Simulation summary

1. ScMg2SbO6 (R3), V(Sc)× center, 40-atom cell, μ_i = μ_i(pure element): PBEsol ΔE_f 13.91 eV
2. Ba2NH (R3m), neutral H interstitial, 28-atom cell, from the pure elements: r²SCAN ΔE_f 0.11 eV
3. AlTaMg2B8 (P6/mmm), Al(Ta)× center, 48-atom cell, μ_i = μ_i(pure element): PBEsol ΔE_f 2.31 eV
4. Al7P4Sb3 (R3), V(Al)× center (site 1 of 3), 42-atom cell, μ_i = μ_i(pure element): MS-B86bl (remark: doubtful: it includes the strain energy of another functional's geometry) ΔE_f 4.70 eV
5. Sn4Si4C5Ge3 (P1), V(Si)× center (site 1 of 4), 32-atom cell, μ_i = μ_i(pure element): PET-MAD-S 1.6 (machine-learned potential) ΔE_f -0.50 eV
6. ZrTiCSe (P-6m2), neutral Se vacancy (next to 6 Zr), 32-atom cell, from the pure elements: HSE06 (remark: doubtful: it includes the strain energy of another functional's geometry) ΔE_f 3.79 eV
7. ZnNiIrSr (R3m), Ni(i)× center, 32-atom cell, μ_i = μ_i(pure element): HSE06 (remark: doubtful: it includes the strain energy of another functional's geometry) ΔE_f 1.26 eV
8. BaSrSi (F-43m), neutral Si vacancy, 24-atom cell, from the pure elements: LDA (remark: doubtful) ΔE_f 1.95 eV